Calculations on LiPZn [#216] with DFT-PBE yield a lowest zone-center optical phonon frequency (negative if imaginary) of 223.4 cm-1, an average electronic part of the relative permittivity of 9.962, a long-wavelength index of refraction (isotropic average) of 3.156 and a double refraction (n_e − n_o) of 0.000.
Calculations on HfVO4 [P-4m2] with PET-OMat-S (machine-learned potential) yield a lowest zone-center optical phonon frequency (negative if imaginary) of -71.73 cm-1.
With GFN1-xTB (tight binding), we obtain for GeSi3 [#115] ((100)-plane biaxial strain: +1%) a lowest zone-center optical phonon frequency (negative if imaginary) of 103.7 cm-1.
With PET-MAD-S 1.6 (machine-learned potential), we obtain for AlGaIn2Sb4 [#156] ((0001)-plane biaxial strain: -1.2%) a lowest zone-center optical phonon frequency (negative if imaginary) of 29.97 cm-1.
Calculations on AlGa2N3 [Imm2] with PET-OMat-S (machine-learned potential) yield a lowest zone-center optical phonon frequency (negative if imaginary) of 173.5 cm-1.
With PET-MAD-S 1.6 (machine-learned potential), we obtain for an ultrathin sheet of S2Ta (under an in-plane biaxial strain of +3.2%) a lowest zone-center optical phonon frequency (negative if imaginary) of 206.8 cm-1.
Calculations on AlGa2O6Y [#8] with DFT-PBEsol yield a lowest zone-center optical phonon frequency (negative if imaginary) of 76.07 cm-1.
With MACE-MPA-0 (machine-learned potential), we obtain for Hf2NiPtSn2 [#160] a lowest zone-center optical phonon frequency (negative if imaginary) of 82.30 cm-1.
Calculations on AsCaNaO4 [#62] ((001)-plane biaxial strain: +3%) with DFT-PBE yield a lowest zone-center optical phonon frequency (negative if imaginary) of 73.17 cm-1.
With DFT-PBE, we obtain for Pb2SSe [#160] a lowest zone-center optical phonon frequency (negative if imaginary) of 14.89 cm-1.
Calculations on CPb2Si [#8] with PET-OMAD-S (machine-learned potential) yield a lowest zone-center optical phonon frequency (negative if imaginary) of 20.58 cm-1.
With PET-OMAD-S (machine-learned potential), we obtain for fluorite-type AuGa2 a lowest zone-center optical phonon frequency (negative if imaginary) of 140.5 cm-1.
Calculations on B2Ga3P5 [#160] with PET-OMAD-S (machine-learned potential) yield a lowest zone-center optical phonon frequency (negative if imaginary) of 63.04 cm-1.
With GFN1-xTB (tight binding), we obtain for C8HfSi7 [#156] a lowest zone-center optical phonon frequency (negative if imaginary) of 35.30 cm-1.
With DFT-r2SCAN, we obtain for cubic ReO3 [Pm-3m] (+2% uniaxial strain along [001], other dimensions held) a lowest zone-center optical phonon frequency (negative if imaginary) of 280.4 cm-1.
Calculations on Hg2S3SeZn2 [#156] with DFT-r2SCAN yield a lowest zone-center optical phonon frequency (negative if imaginary) of 22.98 cm-1.
With Stillinger-Weber (force field), we obtain for zinc-blende HgSe (ε_biax = +4.5% in the (001) plane, all other strains zero) a lowest zone-center optical phonon frequency (negative if imaginary) of 197.2 cm-1.
Calculations on rutile O2Ti [#136] (ε_biax = +1% in the (001) plane, all other strains zero) with MACE-MPA-0 (machine-learned potential) yield a lowest zone-center optical phonon frequency (negative if imaginary) of -140.9 cm-1.
With DFT-r2SCAN, we obtain for Al3Co [#221] (-1.5% uniaxial deformation along [111]) a lowest zone-center optical phonon frequency (negative if imaginary) of 157.1 cm-1.
Calculations on GeSi [#119] with GFN1-xTB (tight binding) yield a lowest zone-center optical phonon frequency (negative if imaginary) of 73.31 cm-1.
Calculations on LaSc2S4Br [P4/mmm] with DFT-r2SCAN yield a lowest zone-center optical phonon frequency (negative if imaginary) of 25.69 cm-1.
Calculations on hexagonal diamond Si (uniaxially strained by +1% along [1-100], zero transverse strain) with DFT-PBEsol yield a lowest zone-center optical phonon frequency (negative if imaginary) of 95.02 cm-1.
With DFT-PBE, we obtain for C3Pb3Si2 [#38] a lowest zone-center optical phonon frequency (negative if imaginary) of -109.3 cm-1.
Calculations on CSi3 [#156] with DFT-PBE yield a lowest zone-center optical phonon frequency (negative if imaginary) of 135.0 cm-1.